crystal & space group & functional & wavelength (dip in reflectance) [nm] & reflectance (dip in reflectance) [%] \\
\hline
monoclinic HfRuZn11 & C2/m, No. 12 & r²SCAN & 430 & 53 \\